Computed values

amorphous Si₂N₂O with NH₂, OH and NH surface densities of 1.7, 3.4 and 3.4 nm⁻², respectively, etch step (*O)Si(OH)3 + H2O(g) + H2O(g) → *OH + H2O(g) + Si(OH)4(g) (H2O breaking the last Si-O back bond, with a second H2O as the proton's relay; once the site has reacted with 2 H2O), four-coordinate Si site, Si-O = 1.62/1.62/1.63/1.63 Å in the initial state, 1.62 Å bond dissociates, 1.18 nm² periodic cell
functional: r2SCAN+rVV10
remark: this method missed its lab check on barriers; a higher saddle may lie on the way; its edge-sharing tetrahedra may be unusually reactive; one patch of a glass that a learned potential made; one site of one small amorphous model; the surface is metastable, as it has a lower form
barrier height ΔE‡ above the adsorbed pre-reaction complex: 0.96 eV
transition state energy ETS referenced to the free reactants: -0.27 eV
reverse barrier height measured from the adsorbed product state: 0.57 eV
overall energy barrier (largest increase from any state to a subsequent one, including desorption): 2.11 eV

gaseous Fe(OAc)2, name: bis(acetato)iron
functional: binary-encounter-Bethe (BEB) theory on G0W0 levels//ωB97X-D3(BJ)
remark: not checked against measurements
total electron-impact ionization cross section at 10 eV: 0.0276 Å²
total electron-impact ionization cross section at 12 eV: 0.303 Å²
total electron-impact ionization cross section at 15 eV: 1.58 Å²
total electron-impact ionization cross section at 20 eV: 5.06 Å²
total electron-impact ionization cross section at 30 eV: 10.8 Å²
total electron-impact ionization cross section at 50 eV: 16.4 Å²

h-BN in P6₃/mmc, O–C complex (O(N)–C(N)), at the measured lattice, charge +1, spin 1/2, about Cs symmetry, nucleus: C with 3 B at 1.49 to 1.52 Å, part of the defect and with the most spin
functional: HSE06
¹³C isotropic hyperfine parameter a_iso: 29.4 MHz
anisotropic ¹³C HFC A_aniso (A∥ = A_iso + 2A_aniso): 54.0 MHz
net spin within the atom's Voronoi cell: 0.598 electrons
s-orbital spin population in the atom's PAW sphere: 0.014 electrons
spin-up minus spin-down p occupation in the atom's PAW sphere: 0.299 electrons

HCOO adsorbed on Mo(321) precovered with 1.8 acac per nm², 1.67 nm² cell, acac: acetylacetonate
functional: rev-vdW-DF2
remark: this method missed its lab check on clean surfaces; the layer has a lower arrangement that the search missed
formation energy relative to H₂O(g), CH₄(g) and H₂(g): -0.48 eV

otherwise H-covered cubic SiC(001)-2×1 (3C polytype), reaction CH3Cl(g) → CH3* + Cl* (dissociative adsorption) at the two atoms of one dimer (bare Si and bare Si), 1.52 nm² simulation cell
functional: r2SCAN+rVV10
d_C-Si (new bond, final state): 1.88 Å
d_Cl-Si (new bond, final state): 2.08 Å

HF₂⁻-mediated Si–N bond breaking in the SiF₃-NHSiH₃ cluster model of silicon nitride in water, 4 added explicit waters, c(etchant) = 1 mol/L, along the associative path
functional: ωB97M-V/SMD//B3LYP-D4
remark: this method missed its lab check
G(reactant complex) − G(separated reactants) at 25 °C: 25.3 kJ mol⁻¹
Gibbs free energy of the first intermediate (adduct) relative to the separated reactants at 25 °C: -19.7 kJ mol⁻¹
G_rel of intermediate 2 (adduct, 25 °C, reference: reactants at infinite separation): -5.5 kJ mol⁻¹
Gibbs energy ΔG at 25 °C of the third intermediate (an adduct) referenced to infinitely separated reactants: -55.6 kJ mol⁻¹
ΔG‡ of TS4 measured from the separated reactants at 25 °C (Si–N scission and H transfer): -28.4 kJ mol⁻¹
ΔG of the product complex vs. separated reactants (25 °C): -73.9 kJ mol⁻¹

Ru(0001), with a quarter layer of O in hcp hollows (2×2), band of the antisymmetric C-H stretch of CH3 bonded to Pt (4 modes per cell) at the reacting site after the step Pt(MeCp)Me3 → Pt(MeCp)Me2* + Me*, 1.0 nm² cell
functional: rev-vdW-DF2
remark: such values missed their lab check in r2SCAN+rVV10; the product may have lower forms
intensity-weighted average harmonic wavenumber: 3017 1/cm

wet-etch step in which H₃PO₄ in water breaks the Ta-O bond of the Ta₂O₅ cluster model TaO(OH)₂-OTaO(OH)₂, 2 additional explicit waters, etchant concentration 1 mol/L, via initial coordination of the entering group to the metal
functional: B3LYP-D4/C-PCM
remark: this method missed its lab check; a lower path may exist; the metal has fewer neighbors than in many solids, so may react far more easily than its film; the metal may hold too few waters; ωB97M-V's barriers on metals are below measured ones; forms with a further bridge, which can be much lower, were left out
Gibbs free energy at 25 °C of the upper point relative to the lower point (points taken from the ωB97M-V barrier): 67.2 kJ mol⁻¹

the reaction Me-amd* + HCOOH* → HMe-amd* + HCOO* on Co(0001), HMe-amd: N,N'-dimethylacetamidine, Me-amd: N,N'-dimethylacetamidinate
functional: harmonic transition-state theory on optB88-vdW//rev-vdW-DF2
remark: the same calculation in rev-vdW-DF2 missed its lab check on barriers
200 °C forward rate constant per site at unit coverages, log10(k/s⁻¹): 10.8
300 °C forward rate constant per site at unit coverages, log10(k/s⁻¹): 11.1
400 °C forward rate constant per site at unit coverages, log10(k/s⁻¹): 11.3
log10(k_rev/s⁻¹) at 300 °C, per site at unit coverages: 9.1

gaseous AlC8H20NO in the saturated vapor over solid Al2(C6H14NO)2(Me)4 (C6H14NO has SMILES CC(C)N([O-])C(C)C), molecular crystal, space group P1̄, Z = 1 in the primitive cell
functional: rev-vdW-DF2
remark: this method missed its lab check on differences between like compounds; melting and decomposition are ignored; this method overstates metal-organics' vapor pressures, on average over tenfold; a very soft mode may overstate the entropy and pressure; this functional's sublimation energies depend on the pseudopotentials
mole fraction in the saturated vapor at a total pressure of 1 Torr: 0.011

a 3-layer stack of α-In2Se3-type Ga2Se3 (fourfold side up) in AcBbA BaCcB CbAaC stacking, sites lettered from the bottom, anions in capitals
functional: rev-vdW-DF2 with spin-orbit coupling
remark: not checked against measurements; rough, as the gap is nearly or fully closed
avg. ESP at layer 2 atoms minus avg. ESP at layer 1 atoms (bottom-up numbering): 475.2 mV
avg. ESP at layer 3 atoms minus avg. ESP at layer 2 atoms (bottom-up numbering): 539.7 mV

ordered Hf₀.₅Zr₀.₅O₂ in Pc, vacancy–Si complex (V(O)–Si(Hf)), O site, 2 Hf + 1 Zr neighbours at a mean 2.11 Å, net moment 0 μB at charge 0 and 1 μB at charge -1, metastable form at charge 0
functional: DD-r2SCAN
remark: the host also self-traps holes; such values missed their lab check
vertical emission energy for radiative capture of a hole by the defect in charge state -1: 3.91 eV
vertical valence-band-to-defect transition energy, initial charge 0: 6.11 eV

V_Ga-H complex near the interface of Al₂SiO₅ on GaN(0001), at a depth of 3.5 Å in GaN, measured from interface 1 between its Ga face (0001) and Al₂SiO₅
functional: r²SCAN
remark: one site in one model; the defect moves or rebonds away from this site; includes a wider rearrangement of the stack; an unsure charge correction; not checked against measurements
H binding energy, EF at the valence band top of GaN, reference interstitial H 5.1 Å into GaN, positive when bound: 1.47 eV

GaAs(110) surface without adsorbates, reaction Ga(CH3)3(g) → Ga(CH3)2* + CH3* (dissociative adsorption; Ga(CH3)2 goes to the As atom and CH3 to the Ga atom) at two bonded surface atoms (bare Ga and bare As), 1.35 nm² simulation cell
functional: HSE06-D3(BJ)//r2SCAN+rVV10
remark: not checked against measurements
adsorption energy before reaction (negative if bound): -1.14 eV

gas-phase dissociative electron attachment e⁻ + Mo(CO)5(NMe3) → Mo(CO)4(NMe3)⁻ + CO
functional: PBE0-D3(BJ)//ωB97X-D3(BJ)
remark: not checked against measurements
thermochemical threshold at 0 K: 0.43 eV

TiC in Fm-3m, interstitial He, He takes a site of C and pushes that atom out, under 1 bar of He, if no compound forms
functional: RPBE on rescaled r2SCAN geometries
remark: not checked against measurements
common logarithm of the equilibrium He-to-host atom ratio in solid solution at 100 °C: -67.1
common logarithm of the equilibrium He-to-host atom ratio in solid solution at 400 °C: -39.3
common logarithm of the equilibrium He-to-host atom ratio in solid solution at 800 °C: -26.4

EtSH adsorbed on bare tetragonal W2N(001), of the β-Mo2N type, adsorbed as the whole molecule, 0.68 per square nanometre
functional: r2SCAN+rVV10
remark: the surface is metastable, as it has a lower form; at best metastable, as a reacted form is lower in r2SCAN+rVV10
shortest S-W bond length between adsorbate and surface: 2.46 Å
largest change in d(S–C) from the free to the adsorbed molecule: 0.022 Å
largest change in d(C–H) from the free to the adsorbed molecule: 0.015 Å
largest change in d(S–H) from the free to the adsorbed molecule: 0.010 Å

the reactant complex of the gas-phase ligand exchange WH(O)2Cl + AlH3 → WH2(O)2 + AlH2Cl, singlet
functional: ωB97M-V//ωB97X-D3(BJ)
remark: not checked against measurements
enthalpy at 298 K with respect to the infinitely separated reactants: -114.1 kJ mol⁻¹

otherwise H-covered Si(110), those unreacted Si-H bonds that were held in place (9 per cell) around the step H2O(g) → OH* + H* (at two bonded surface atoms (bare Si and bare Si)), 1.3 nm² cell
functional: finite-field PBEsol
remark: not checked against measurements; the product may have lower forms; each bond is taken as a local mode
total integrated IR intensity of their stretching bands after the step (out-of-plane polarization): 64 km/mol

wurtzite ZnO in P63mc, Li on Zn's site next to S on O's site, charge 0, spin 1/2, about Cs symmetry, nucleus: Zn with 3 O at 1.93 to 1.95 Å and 1 S at 2.30 Å, 2.3 Å from the atom with the most spin
functional: r2SCAN on HSE06 geometries
remark: this charge is never the stable one
⁶⁷Zn quadrupolar coupling constant CQ: 16.9 MHz
net spin within the atom's Voronoi cell: 0.014 electrons

(101) surface of α-cristobalite SiO₂ bearing 2.4 trimethylsiloxy and 2.4 OH groups per square nanometer, C atom (in a molecule with no bond to the surface; bonded to H, 2 C and Hf; one of 5 alike) of intact adsorbed HfCp(NMe2)3, coverage 0.61 × 10¹⁴ cm⁻²
functional: PBEsol ΔSCF on r2SCAN+rVV10 geometries
remark: not checked against measurements; one of several forms of this termination
C 1s XPS chemical shift vs. C bonded to H, 2 C and Hf in the free HfCp(NMe2)3 molecule: -0.76 eV

elementary step WOCl₄* → WOCl₃* + Cl* on the Si termination of tetragonal WSi₂(112) at 12.1 nm⁻² O precoverage, periodic surface cell of 1.24 square nanometres
functional: r2SCAN+rVV10//rev-vdW-DF2
remark: the same calculation in rev-vdW-DF2 missed its lab check on clean surfaces' barriers; the surface itself rearranges; the layer rearranges into a higher form than its reference, and a lower one may exist; an adsorbed state may be short-lived; the barrier may be far too high, as the path may not begin at the reactant's lowest pose; may include a further rebuilding of the surface; a lower path, on which other bonds change too, may exist
reverse activation barrier from the separately adsorbed products: 1.24 eV

InP, Sr substituting for In, charge state -1
functional: HSE06
nearest-neighbor Sr–P distance (4 P atoms): 2.82 Å
Sr–P bond-stretching stiffness for each of the 4 P atoms closest to Sr: 5.3 eV/Å²

TiN(111) with a complete O monolayer in place of the next N and H on 33% of the O sites, reaction O-H* + InMe3 → O-InMe2* + CH4 (first ligand exchange), 0.93 nm² simulation cell
functional: r2SCAN+rVV10
Bader charge on the reacting H atom in the transition state: 0.49 e
Bader charge on the reacting In atom in the transition state: 1.41 e
Bader charge on the reacting C atom in the transition state: -0.45 e